Computed values

compound  space group  system  functional  remark  result
polar orthorhombic Hf0.25Zr0.75O2 (space group 29) with cation-site Y at 6.25% and compensating O vacancies on 1.56% of the O sublattice  -  0 GPa, Zr23Hf7Y2O63 quasirandom supercell, single configuration, single domain, 1-axis on the long axis, 3-axis on the polarization vector as defined from cubic fluorite  PBEsol  not checked against measurements  e33 -1.36 C m⁻²; e31 -1.20 C m⁻²; e32 -1.58 C m⁻²; e15 -0.18 C m⁻²; e24 0.71 C m⁻²
GaAs(110) + 4.4 Cl/nm² (adsorbed on the bare surface)  -  reaction 1/2 Cl2(g) → Cl(surface), surface unit cell of 1.35 nm²  HSE06//r2SCAN+rVV10  r2SCAN+rVV10 missed its lab check on metals; a rebuilt layer, which a real surface needn't reach  incremental reaction energy, averaged from 3.0 per nm² up to this coverage -1.51 eV
reaction Ir(CH2CHCH2)(CO)3(g) + 17/4 O2(g) → Ir(s) + 3 CO2(g) + 3 CO(g) + 5/2 H2O(g)  -  -  CCSD(T) with measured sublimation enthalpies  -  ΔH_298K for the reaction -17.86 eV
amorphous In-Ga oxide (In:Ga = 1:5)  -  O atom (neighbours Ga at 1.84 Å (which has 4 O), Ga at 1.98 Å (3 O), In at 2.22 Å (6 O); 3.14 Å from the defect) at an O vacancy (charge 0; the missing O was bonded to 1 In and 2 Ga; nearest metals In at 1.8 Å, Ga at 1.8 Å, Ga at 3.0 Å, Ga at 3.1 Å and Ga at 3.5 Å)  LAK ΔSCF on r2SCAN geometries  not checked against measurements; a learned potential made the glass  ΔBE(O 1s) relative to the O mean in the defect-free film -0.34 eV
4H-silicon carbide  -  Mg replacing Si next to P replacing C (Mg_{Si}–P_{C}), 4H polytype, charge +1, nearly C3v symmetry, local vibrational mode: the highest of 3, mostly of atoms other than the defect's Mg, 2-fold degenerate, in a phonon gap  r²SCAN  the ground state's spin is unsure  kinetic energy fraction of the mode localized on a C neighbor at 2.48 Å from the defect Mg 0.66; fraction of the mode's kinetic energy on a nearby Si atom (larger contribution of 2 such atoms) 0.04; fractional contribution of a nearby silicon atom to the kinetic energy of the mode (lesser of 2 such contributions) 0.03
Ru(0001) surface with a monolayer of hydrogen adsorbed at fcc hollow sites  -  C atom (in a molecule with no bond to the surface; bonded to H and 2 C; one of 5 alike) of intact adsorbed benzaldehyde, areal coverage of 0.99 per square nanometer  r2SCAN+rVV10  -  d_C-H 1.08 Å; smallest bonded C–C distance 1.38 Å; largest bond length d(C–C) 1.40 Å; height z (z = 0 at the top heavy atom of the adsorbate-free surface) 3.7 Å
diamond cubic Si  Fd-3m  Pt on Si's site next to Se on Si's site, charge 0, spin 1, about C3v symmetry, nucleus: Si with 4 Si at 2.35 to 2.36 Å, 6.0 Å from the atom with the most spin, mean of 3 alike  HSE06  the ground state is unsure; sensitive to the k-mesh; the isotropic part lacks core polarization  ²⁹Si isotropic hyperfine coupling constant -5.28 MHz; axial component b of the ²⁹Si hyperfine tensor (A∥ = a + 2b) -0.88 MHz
hydroxylated m-HfO2(001) at a bridging OH coverage of 7.6 nm⁻²  -  surface O atom (bonded to 2 Hf, and to Al of the adsorbate; 0.2 Å below the adsorbate-free surface's top heavy atom) beside intact adsorbed AlCl3, areal coverage of 0.95 per square nanometer  r2SCAN+rVV10  at best metastable, as a reacted form is lower  d_O-Hf 2.10 Å; d(O–Al_ads) 1.76 Å
(101)-oriented alpha-cristobalite SiO2 with 4.9 Q3 Si-OH surface sites per nm²  -  band of the Si-O stretch of OH bonded to Si (mixed with the motion of the slab's own bonds; 2 modes per cell) at the reacting site before the step O-HfI3* + H2S → O-HfI2(SH)* + HI (earlier: HfI4 binds at O-H and loses I as HI), 1.6 nm² supercell  PBEsol  not checked against measurements; rough, from few k-points  infrared intensity per cell, sum of the two in-plane polarizations 210 km/mol
clean (110)-oriented InP surface  -  Si atom (bonded to 2 N and 2 C) of intact adsorbed SiMe2(NMe2)2, areal coverage of 0.68 per square nanometer  r2SCAN ΔSCF on r2SCAN+rVV10 geometries  not checked against measurements  ΔEb(Si 2p3/2) vs. gas-phase (CH3)2Si[N(CH3)2]2 (Si bonded to 2 N and 2 C) 0.32 eV; initial-state part of the Si 2p3/2 shift (relative to Si bonded to 2 N and 2 C in gaseous SiMe2(NMe2)2) 1.53 eV; final-state (screening) part of the Si 2p3/2 shift (relative to Si bonded to 2 N and 2 C in gaseous SiMe2(NMe2)2) -1.21 eV
hexagonal lanthanum oxide  P-3m1, trigonal  Y replacing La (Y_{La}), charge +1, spin 1/2, about C1 symmetry, nucleus: O with 5 La at 2.77 to 2.85 Å, 1 Y at 2.92 Å and 6 O at 2.96 to 3.14 Å, with the most spin  HSE06  -  oxygen-17 hyperfine interaction tensor eigenvalue closest to zero 84.1 MHz; ¹⁷O A-tensor eigenvalue of intermediate magnitude 84.4 MHz; largest-magnitude principal value of the ¹⁷O hyperfine tensor -279 MHz; core-polarisation term of the isotropic ¹⁷O HFCC 105 MHz
wurtzite zinc oxide  -  Pt replacing Zn (Pt_{Zn}), net magnetization 0 μB (q = 0), 1 μB (q = -1), metastable geometry for q = 0  DD-r2SCAN  a lower electronic state was found; such values missed their lab check  vertical photoionisation energy for electron release from charge state -1 1.67 eV; vertical emission energy for radiative capture of a hole by the defect in charge state -1 1.68 eV
Ge dangling bond back-bonded to three Ge atoms near the GeO2/Ge(001) interface  -  0.9 Å into the Ge from interface 1, total charge 0, reaction: Ge• + H2O → Ge-OH + H  HISS  one path at one site in one model; the bonds that change differ from those named; the released atom ends up bonded, not free; an end point may not be fully relaxed; may include a change elsewhere in the stack; more than one step, with one saddle converged; the path dips below its end; not checked against measurements  Ea,rev 0.52 eV
Ga2O3 with an amorphous structure  -  O atom (bonded to 3 Ga; 3.87 Å from the defect) at interstitial H (charge +1; as a hydroxyl; nearest metals Ga at 2.4 Å, Ga at 2.7 Å, Ga at 3.1 Å, Ga at 3.3 Å and Ga at 3.3 Å)  LAK on r2SCAN geometries  such values missed their lab check; a learned potential made the glass  oxygen-17 quadrupolar coupling C_Q 4.27 MHz
ligand redistribution MoO2I2(g) + BCl3(g) → MoO2ClI(g) + BCl2I(g)  -  -  ωB97M-V//ωB97X-D3(BJ)  not checked against measurements; a lower saddle may exist  H(TS) − ΣH(isolated starting reactants) at 298 K for step 2 of 2 on the singlet path 59.8 kJ/mol
bare Mo(110)  -  band of the symmetric Mo-N stretch of N bonded to two C and two Mo (mixed with the motion of the slab's own bonds; one mode per cell) at the reacting site after the step SiMe3(NMe2) → SiMe3* + NMe2*, 1.1 nm² cell  rev-vdW-DF2  not checked against measurements; the product may have lower forms  infrared band strength per cell for out-of-plane polarisation 0.8 km/mol
ordered Hf0.5Zr0.5O2  Pc, monoclinic  Mg replacing Hf next to Ti replacing Hf (Mg_{Hf}–Ti_{Hf}), polar orthorhombic phase, Hf and Zr in alternate (001) planes, charge -1, spin 1/2, about C1 symmetry, nucleus: O with 2 Zr at 2.04 to 2.15 Å and 1 Hf at 2.15 Å, 2.81 Å from the atom with the most spin  HSE06  this charge is never the stable one  p contribution to the site's PAW-sphere spin magnetisation 0.020 electrons
Ge•(Si₂Ge) dangling bond near the relaxed Si0.5Ge0.5(001)/SiO2 boundary  -  0.9 Å into the Si0.5Ge0.5 from interface 1, total charge 0, reaction: Ge• + H2S → Ge-SH + H  r²SCAN  one path at one site in one model; the released atom ends up bonded, not free; not checked against measurements  total-energy change from initial to final state 0.29 eV
amorphous InGaO_x (In/Ga = 1/2)  -  O atom (bonded to 1 In and 2 Ga; 3.15 Å from the defect) at interstitial H (charge -1; as a hydroxyl; nearest metals Ga at 2.4 Å, In at 2.7 Å, Ga at 2.8 Å, Ga at 3.1 Å and Ga at 3.2 Å)  LAK on r2SCAN geometries  such values missed their lab check; a learned potential made the glass; metals trap two of the electrons, and in HSE06 such forms are almost never as stable as charge +1; includes a lasting rearrangement of the glass  oxygen-17 quadrupolar coupling C_Q 4.37 MHz
gaseous LaC14H19O in the saturated vapor over solid La2(OtBu)2(C5H5)4  -  molecular crystal, space group P21/c, Z = 2 in the primitive cell, hypothetical structure based on the Er analogue  rev-vdW-DF2  this method missed its lab check on differences between like compounds; melting and decomposition are ignored; this method overstates metal-organics' vapor pressures, on average over tenfold; a very soft mode may overstate the entropy and pressure; this functional's sublimation energies depend on the pseudopotentials  yi at T_sat(1 Torr) 0.42
Cl-covered Ge(001)-2×1  -  neutral Bi atom on Ge's site, surface cell area 1.28 nm²  RPBE//r2SCAN+rVV10  r2SCAN+rVV10 missed its lab check; includes a rearrangement of the surface; other bonds change too; the dopant has lost some of that site's bonds  segregation energy from the ninth to the top atomic layer, negative if favourable -0.61 eV
In diffusion along the Σ3(111)[1-10] symmetric tilt GB in fcc Cu  -  -  r²SCAN  this method missed its lab check  In_Cu–V_Cu pair migration barrier along [1-10] 0.81 eV; In_Cu–V_Cu pair migration barrier along [11-2] 0.81 eV
Cl-terminated Ge(111) (one Cl per top Ge) with 21.7 O per nm² adsorbed  -  removal of one surface atom as GeO(g), surface unit cell of 1.25 nm²  RPBE//r2SCAN+rVV10  not checked against measurements; a rebuilt layer, which a real surface needn't reach; an upper bound  E_rem, lowest value among the sites found, any ligands sourced from the surface 5.73 eV
a 6-atom Fe cluster on a free monolayer of MoS2, with one top S in 16 missing  -  lowest form found, unreacted with the surface  r2SCAN+rVV10  this method missed its lab check; each separated part has a vacancy of its own  Eb = [n E_adatom/slab − E_cluster/slab − (n − 1) E_slab]/n -0.37 eV; single-atom removal energy, referenced to an isolated adatom on the surface -0.62 eV